| Compound | Symmetry | Functional | Result |
|---|---|---|---|
| Rb2CuAuCl6 (rubidium copper gold chloride) | I4/mmm, no. 139 | r2SCAN with spin-orbit coupling | valence-band-edge spin splitting calculated with r²SCAN 0.000 meV; αR (VBM, r2SCAN) 0.00 eV Å; spin splitting at the bottom of the conduction band with the r2SCAN meta-GGA 0.000 meV; r2SCAN Rashba coefficient αR at the CBM 0.00 eV Å; valley splitting at the valence band maximum (r2SCAN) 0.000 meV |
| BiCoS3 | Pnma | r2SCAN with spin-orbit coupling | valence-band-edge spin splitting calculated with r²SCAN 0.000 meV; αR (VBM, r2SCAN) 0.00 eV Å; spin splitting at the bottom of the conduction band with the r2SCAN meta-GGA 0.000 meV; r2SCAN Rashba coefficient αR at the CBM 0.00 eV Å; valley splitting at the valence band maximum (r2SCAN) 0.000 meV |
| NaAgHgO2 (sodium silver mercury oxide) | Cc, no. 9 | r2SCAN with spin-orbit coupling | valence-band-edge spin splitting calculated with r²SCAN 10 meV; spin splitting at the bottom of the conduction band with the r2SCAN meta-GGA 6 meV; r2SCAN Rashba coefficient αR at the CBM 0.06 eV Å; single-axis share of the spin texture at the conduction band minimum in r²SCAN 51 %; valley splitting at the valence band maximum (r2SCAN) 10 meV |
| KAu3Po2 | P-3m1, no. 164 | r2SCAN with spin-orbit coupling | valence-band-edge spin splitting calculated with r²SCAN 0.000 meV; αR (VBM, r2SCAN) 0.00 eV Å; spin splitting at the bottom of the conduction band with the r2SCAN meta-GGA 0.000 meV; r2SCAN Rashba coefficient αR at the CBM 0.00 eV Å; valley splitting at the valence band maximum (r2SCAN) 0.000 meV |
| ThI2Br2 | Imma, no. 74 | r2SCAN with spin-orbit coupling | valence-band-edge spin splitting calculated with r²SCAN 0.000 meV; αR (VBM, r2SCAN) 0.00 eV Å; spin splitting at the bottom of the conduction band with the r2SCAN meta-GGA 0.000 meV; r2SCAN Rashba coefficient αR at the CBM 0.00 eV Å; valley splitting at the valence band maximum (r2SCAN) 0.000 meV |
| LuBiV2O8 | I-4m2 | r2SCAN with spin-orbit coupling | valence-band-edge spin splitting calculated with r²SCAN 20 meV; spin splitting at the bottom of the conduction band with the r2SCAN meta-GGA 0.000 meV; r2SCAN Rashba coefficient αR at the CBM 0.01 eV Å; valley splitting at the valence band maximum (r2SCAN) 20 meV |
| Y-Nb-Pd-Sn compound YNbPd2Sn2 | I-42d, no. 122 | r2SCAN with spin-orbit coupling | valence-band-edge spin splitting calculated with r²SCAN 15 meV; spin splitting at the bottom of the conduction band with the r2SCAN meta-GGA 5 meV; r2SCAN Rashba coefficient αR at the CBM 0.20 eV Å; single-axis share of the spin texture at the conduction band minimum in r²SCAN 50 %; overall uniaxial spin fraction at the conduction band minimum in r²SCAN 50 % |
| Tl2AgCuTe2 (thallium silver copper telluride) | Pmn21, no. 31 | r2SCAN with spin-orbit coupling | valence-band-edge spin splitting calculated with r²SCAN 25 meV; spin splitting at the bottom of the conduction band with the r2SCAN meta-GGA 6 meV; r2SCAN Rashba coefficient αR at the CBM 0.53 eV Å; single-axis share of the spin texture at the conduction band minimum in r²SCAN 98 %; overall uniaxial spin fraction at the conduction band minimum in r²SCAN 98 % |
| AlSiTe3 | R-3 | r2SCAN with spin-orbit coupling | valence-band-edge spin splitting calculated with r²SCAN 0.000 meV; αR (VBM, r2SCAN) 0.00 eV Å; spin splitting at the bottom of the conduction band with the r2SCAN meta-GGA 0.000 meV; r2SCAN Rashba coefficient αR at the CBM 0.00 eV Å; valley splitting at the valence band maximum (r2SCAN) 0.000 meV |
| Mg2ZrBr6 | P3m1 | r2SCAN with spin-orbit coupling | valence-band-edge spin splitting calculated with r²SCAN 86 meV; spin splitting at the bottom of the conduction band with the r2SCAN meta-GGA 2 meV; valley splitting at the valence band maximum (r2SCAN) 86 meV |
| ordered Cs0.75Na0.25Pb | Cmcm, no. 63 | r2SCAN with spin-orbit coupling | valence-band-edge spin splitting calculated with r²SCAN 0.000 meV; αR (VBM, r2SCAN) 0.00 eV Å; spin splitting at the bottom of the conduction band with the r2SCAN meta-GGA 0.000 meV; r2SCAN Rashba coefficient αR at the CBM 0.00 eV Å; valley splitting at the valence band maximum (r2SCAN) 0.000 meV |
| scheelite-type sodium bismuth tungstate | I-4, no. 82 | r2SCAN with spin-orbit coupling | valence-band-edge spin splitting calculated with r²SCAN 53 meV; spin splitting at the bottom of the conduction band with the r2SCAN meta-GGA 249 meV; valley splitting at the valence band maximum (r2SCAN) 53 meV |